First-principles data

* ordered Cd₀.₅Zn₀.₅S (space group R3m): MS1 mean atomic volume 22.7 Å³/atom
* Li2ZnGeTe4 (space group I-42m): PBEsol mean atomic volume 28.7 Å³/atom
* CuMgRbSe₂ (space group Cmme): MACE-MPA-0 (machine-learned potential) mean atomic volume 28.6 Å³/atom
* MgInAlSe4 (space group I-4): PBEsol mean atomic volume 26.7 Å³/atom
* Al₂PtNi (space group P4/mmm): rVV10 mean atomic volume 13.7 Å³/atom
* Cd₂CaO₃ (space group P3̄m1): r²SCAN mean atomic volume 13.4 Å³/atom
* Ru7Pt (space group P-6m2): r2SCAN+SOC mean atomic volume 13.7 Å³/atom
* TiGe (space group P4/mmm): LDA mean atomic volume 14.9 Å³/atom